| Formula | Symmetry | System | Theory | Remark | Result |
|---|---|---|---|---|---|
| BAs (F-43m) with Si on 3.12% of the B sites (1.1×10²¹ cm⁻³) | - | periodic array of neutral dopants, at the undoped r2SCAN lattice, no spin-orbit coupling | HSE06 on r²SCAN geometries | this method missed its lab check | computed bandgap shift of the undoped host with the same number of added electrons and a uniform compensating background -0.030 eV; optical effective mass m*_opt of the dopant-free host with as many extra electrons and a uniform neutralizing background 0.366 mₑ; unscreened ωp of the jellium-compensated pristine host at equal electron concentration 2.07 eV |
| ruthenium metal (Ru) | P63/mmc | cleavage along a (0001) plane doped with W at Ru sites, 3.95 W atoms/nm² (1 per 4 primitive surface cells), charge-neutral supercell, cleaved between atomic layers 2.13 Å apart | r²SCAN+rVV10 on r²SCAN geometries | the same calculation in r2SCAN missed its lab check | change in relaxed cleavage energy per tungsten atom (energy of segregation from the crystal to the cleaved surface, negative means embrittlement) 0.20 eV; relative change in relaxed cleavage energy compared with the pristine crystal 2.0 % |
| formation of Ni(CO)3* and CO* from Ni(CO)4* on the Al/Ni-terminated (110) facet of NiAl already carrying 22.4 Ni adatoms per nm² | - | surface cell area 0.94 nm² | rev-vdW-DF2 | this method missed its lab check on clean surfaces' barriers; the clean surface was searched harder than the layer; the clean surface's value is doubtful | transition-state destabilisation relative to the clean surface, both energies referenced to the gas (positive = less stable) -0.68 eV |
| reaction Rh(C2H4)2(Cp)* → Rh(C2H4)2* + (Cp)* on Rh(111) precovered with 10.2 O per nm² | - | surface cell area 1.57 nm² | rev-vdW-DF2 | this method missed its lab check on clean surfaces' barriers; the barrier may be too high, as the path starts above the reactants' lowest state; the clean surface's value is doubtful; DFT didn't follow the whole path; it binds differently on the clean surface | transition-state destabilisation relative to the clean surface, both energies referenced to the gas (positive = less stable) 1.18 eV |
| a single Mo adatom at a close-packed step of V(110) | - | - | transition-state theory on r²SCAN+rVV10 with PBEsol's prefactor | this method missed its lab check on barriers; the adatom is metastable, as it's lower once it enters or rearranges the surface; the prefactor is assumed, and may be tenfold off | exchange rate per path for step descent at 25 °C 4.6e+09 s⁻¹; exchange rate per path for step descent at 100 °C 1.5e+10 s⁻¹; exchange rate per path for step descent at 250 °C 6.2e+10 s⁻¹ |
| monoclinic zirconium oxide | - | O_i, μ_tot(q = +1) = 1 μB, μ_tot(q = 0) = 0 μB | DD-r²SCAN | one charge is never the lowest (negative U) | (0/+1) level relative to the valence band maximum 1.30 eV; (0/+1) level's depth below the conduction band minimum 4.71 eV |
| amorphous indium-zinc oxide (1:2 In:Zn) | - | O atom (neighbours Zn at 1.99 Å (which has 3 O), Zn at 2.01 Å (4 O), In at 2.14 Å (5 O), In at 2.19 Å (6 O); 3.48 Å from the defect) at an O vacancy (charge +2; the missing O was bonded to 2 In and 1 Zn; nearest metals In at 2.1 Å, Zn at 2.2 Å, In at 2.3 Å, Zn at 2.6 Å and Zn at 3.2 Å), broadened by 1 eV, energy scale aligned to the experimental peak of ZnO | r²SCAN with a full core hole | such values missed their lab check; a learned potential made the glass | O K-edge onset energy (σ = 0.25 Mb) 531.40 eV; O K-edge XAS centroid (528–548 eV) 538.47 eV; 1st peak energy in O K-XANES (of 3 peaks) 533.8 eV; E_peak (O K-edge XAS, 2nd of 3 peaks) 537.0 eV; O K-edge absorption peak energy (3rd of 3 peaks) 540.4 eV |
| CH2 on Br-precovered Mo(110) (6.2 Br/nm²) | - | surface cell area 1.12 nm² | RPBE//rev-vdW-DF2 | the same calculation in rev-vdW-DF2 missed its lab check on clean surfaces | formation energy w.r.t. CH4(g) + H2(g) 0.94 eV; adsorption energy difference from the bare surface (positive if weaker) 0.23 eV |